Calculated properties

With r²SCAN+U, we obtain for MgTiB2O6 [C2/c] a magnetization M of 0.00 Bohr magnetons per atom.
With r2SCAN, we obtain for SrP2Se6 [I4/mcm] an atomic volume of 27.2 Å^3/atom.
With r²SCAN+U, we obtain for AgFeF5 [C2/c] a net magnetisation per magnetic atom with non-collinear spins allowed of 0.00 Bohr magnetons.
With r2SCAN, we obtain for Mg5O3 [I4/mmm] a ρ_calc of 2.86 g/cm3, a formation energy ΔEcp relative to the most competing phases of 171 meV atom⁻¹, a cohesive energy Ec of 4.19 eV atom⁻¹ and a density of states at the Fermi level of 0.12 per eV per atom.
With r2SCAN, we obtain for AlMo2N5 [P2/c] a formation enthalpy of -0.45 eV atom⁻¹.
With r2SCAN, we obtain for ZrCo3Ge3 [I4/mmm] (remark: the magnetic order is undecided) a maximum atomic magnetic moment μ_max of 0.83 Bohr magnetons, a magnetization of 0.11 T, a magnitude of the spin polarization at the Fermi level of 4 % and a FM stabilisation energy against the most favourable competing order of -1 meV per magnetic atom.
With r2SCAN, we obtain for LiCaCuGeSe4 [I-4] a formation enthalpy of -0.98 eV atom⁻¹.
With r²SCAN+rVV10, we obtain for BiIn2Se5 [C2/m] (without spin polarization) an atomic volume of 26.6 Å^3/atom.
With HSE06, we obtain for LiMgZnCoMn2O8 [P43] a maximum atomic magnetic moment μ_max of 2.57 Bohr magnetons and a magnetization of 0.52 T.
With r2SCAN, we obtain for ZnSc2S4 [Fd-3m] a clamped-ion permittivity ε∞ computed with the r2SCAN functional of 6.79.
With r2SCAN, we obtain for Cr6Ru [R-3m] an atomic volume of 13.1 Å^3/atom.
With r2SCAN, we obtain for Ga2MoO5 [P2/c] a ρ_calc of 6.20 g/cm3, a formation energy ΔEcp relative to the most competing phases of 161 meV atom⁻¹ and a cohesive energy Ec of 5.12 eV atom⁻¹.
Calculations on MoAsO4 [Pna21] (bands: r2scan, kelvin: 600) with r²SCAN+DMFT on the frontier bands at 600 K yield an instantaneous local magnetic moment along one axis from DMFT on the frontier bands of 0.98 Bohr magnetons.
With r2SCAN, we obtain for the (0001) surface of MnPd2 [P-3m1] a surface energy per unit area of 1.14 J m-2.
With r²SCAN+rVV10, we obtain for ScTi2Se6 [C2/m] a magnetization M of 0.00 Bohr magnetons per atom.
Calculations on Cu8W3MoTc4O24 [R-3] with r²SCAN+U yield an energy of the FM state above the lowest magnetic order (collinear or noncollinear) of 70 meV per magnetic atom.